{"formula": "reaction Mo(Cp)* + O* → Mo(cyclo[CCHCHCHCH])* + OH* on Mo(110)", "xc": "r2SCAN+rVV10//rev-vdW-DF2", "remark": "the same calculation in rev-vdW-DF2 missed its lab check; the barrier may be far too high, as the path may not begin at the reactant's lowest pose", "reaction barrier referenced to the separately adsorbed reactants [eV]": 1.57}
{"formula": "bare CoSi2(111), ending in a Si-Co-Si trilayer", "case": "surface Si atom (bonded to 3 Co and 2 Si, and to F of the adsorbate; 0.1 Å above the adsorbate-free surface's top heavy atom; one of 2 alike) beside reacted SF6 (split into F3S (on Co) and 3 × F (on Si)), coverage 0.91 per nm²", "xc": "r2SCAN on r2SCAN+rVV10 geometries", "remark": "other products may be lower", "Q_Bader of Si (ground state) [e]": 1.23, "Bader charge on Si in the core-hole state, including the charge of the hole [e]": 0.41}
{"formula": "a-SiO2 (4.1 OH/nm²)", "case": "bis(cyclopentadienyl)dihydridomolybdenum adsorbed on a full inhibitor layer of bis(dimethylamino)dimethylsilane (bound by SiMe2(NMe2)2 + H* → SiC4H12N* + C2H7N; 2.1 per nm²), less one molecule per cell,, 10 Pa gas pressure, 1.45 nm² cell", "xc": "transition-state theory on ωB97M-V//r2SCAN+rVV10", "remark": "not checked against measurements; one patch of a glass that a learned potential made; the reference layer relaxed to a lower form; the slab has a lower form; with estimated vibrations", "log10 of the equilibrium fractional coverage by the intact molecule at 250 °C, ignoring reactions": -5.5}
{"formula": "gas-phase reaction cyclo[C(CH3)(SiI3)CHCHCHCH] → cyclo[C(CH2)CHCHCHCH] + SiHI3", "xc": "optB88-vdW//PBE0-D3(BJ)", "remark": "the same calculation in ωB97M-V missed its lab check on main-group barriers", "Eyring activation enthalpy at 298 K (single step) [kJ mol⁻¹]": 280.3}
{"formula": "Si", "case": "Hf interstitial (Hf(i)), charge 0, spin 1, about C3v symmetry, nucleus: Hf with 10 Si at 2.47 to 2.82 Å, part of the defect and with the most spin", "xc": "r2SCAN on HSE06 geometries", "remark": "hardly checked against measurements for such a metal; the ground state is unsure; sensitive to the k-mesh; rough, as it's sensitive to the k-mesh; the orbital term is left out, and may be large; the isotropic part lacks core polarization", "isotropic hyperfine coupling constant of ¹⁷⁷Hf [MHz]": 6.61, "¹⁷⁷Hf anisotropic hyperfine parameter b (A∥ = a + 2b) [MHz]": -1.40}
{"formula": "Sr (single atom) / free-standing pristine 1L 1H-WS2", "case": "at its adsorption site", "xc": "r2SCAN+rVV10", "Bader effective charge of Sr, positive for electron loss [e]": 1.08, "shortest Sr–S distance d_min [angstrom]": 2.96}
{"formula": "amorphous HfO2 with 6.7 F per nm²", "case": "ligand transfer F* + Al(C2H5)3 → C2H5* + AlF(C2H5)2, which hands C2H5 to a top Hf atom (originally bonded to 5 F and 1 O), 1.19 nm² cell", "xc": "r2SCAN+rVV10", "remark": "this method missed its lab check on barriers; a higher saddle may lie on the way; a lower path may exist; one patch of a glass that a learned potential made; the barrier may be largely the molecule's release from another site; the surface is metastable, as it has a lower form", "energy barrier from the adsorbed state [eV]": 0.87, "transition-state energy relative to the separated reactants [eV]": -0.77, "barrier for the reverse step, starting from the adsorbed products [eV]": 1.06, "Ea,overall (largest rise from any state to a later one, incl. desorption) [eV]": 1.94}
{"formula": "a-InGaZnO (In:Ga:Zn = 1:3:6)", "case": "O atom (bonded to 1 In, 1 Ga and 2 Zn; 2.59 Å from the defect) at an O vacancy holding one H (charge -1; as H on metal; the missing O was bonded to 1 Ga and 3 Zn; nearest metals Ga at 1.7 Å, Zn at 2.0 Å, Zn at 2.7 Å, Zn at 3.1 Å and Zn at 3.2 Å)", "xc": "r²SCAN", "remark": "not checked against measurements; a learned potential made the glass; it may ionize in a larger cell; metals trap two of the electrons, and in HSE06 such forms are almost never as stable as charge +1; without the cell's charged background, about 0.2 eV higher per unit of positive charge; with the core hole its sign may differ", "O 1s BE shift (initial state only) vs. mean O BE of the defect-free film [eV]": 0.43, "defect-induced initial-state shift in the O 1s binding energy of the same atom [eV]": 0.34}
{"formula": "a-TiO2 (4.1 OH/nm²)", "case": "tricarbonyl(trimethylenemethane)ruthenium adsorbed on a full inhibitor layer of (dimethylamino)trimethylsilane (bound by SiMe3(NMe2) + H* → SiC3H9* + C2H7N; 3.4 per nm²), less one molecule per cell,, lateral cell area: 1.46 nm²", "xc": "rev-vdW-DF2//r2SCAN+rVV10", "remark": "not checked against measurements; one patch of a glass that a learned potential made", "molecular E_ads, negative for exothermic adsorption [eV]": -0.52}
{"formula": "gas-phase reaction Si(NMe2)3(OMe) → Si(NMe2)3 + OMe", "xc": "ωB97M(2)//PBE0-D3(BJ)", "remark": "not checked against measurements", "bond dissociation enthalpy at 298 K [kJ mol⁻¹]": 508.6}
{"formula": "gas-phase reaction AlMe2(O2CH) → AlHMe2 + CO2", "xc": "transition-state theory on r2SCAN-D4//PBE0-D3(BJ)", "remark": "not checked against measurements; the saddle lies below the separated products", "log10 of the HPL rate constant k∞ in s⁻¹ at 200 °C": -5.5, "log10 of the HPL rate constant k∞ in s⁻¹ at 300 °C": -2.1, "log10 of the HPL rate constant k∞ in s⁻¹ at 400 °C": 0.3}
{"formula": "hydrogen ad-atom on a free-standing SnO sheet one layer thick", "xc": "rev-vdW-DF2", "stable charge state at midgap Fermi level [e]": 1}
{"formula": "wurtzite AlN doped with 33.3% Er on the cation sites", "case": "zero stress, single Al32Er16N48 SQS, homogeneous polarization switching via the nonpolar h-BN-like phase", "xc": "LDA", "remark": "the same calculation in r2SCAN+rVV10 missed its lab check; real films switch at far lower fields", "intrinsic Ec from the steepest slope of the path (forward) [MV/cm]": 19.2, "intrinsic coercive field from the maximum slope of the switching path, backward [MV/cm]": 19.3}
{"formula": "gaseous CoCp(CO)(N2)", "xc": "ωB97M-V//PBE0-D3(BJ)", "remark": "a ground state's spin is unsure", "relative energy of the triplet state (singlet = 0) [kJ mol⁻¹]": 13.0}
{"formula": "HfO2, tetragonal, S.G. P42/nmc, cation sites 3.12% Si and 3.12% Ti", "case": "stress-free, Hf30SiTiO64 SQS supercell, one configuration", "xc": "HSE", "remark": "the same calculation in r2SCAN+rVV10 missed its lab check; the tetragonal cell is distorted, and is tetragonal only on average", "mean strain-clamped static permittivity, electronic plus ionic": 34.6, "lowest eigenvalue of the clamped static dielectric tensor": 19.3, "intermediate principal static dielectric constant at constant strain": 40.7, "highest principal component of the static clamped-strain permittivity": 43.9}
{"formula": "Σ9 (114)[1-10] symmetric tilt grain boundary in diamond-cubic C", "xc": "GGA-PBEsol", "remark": "not checked against measurements; a lower structure may exist", "interfacial work of separation [J/m²]": 8.12}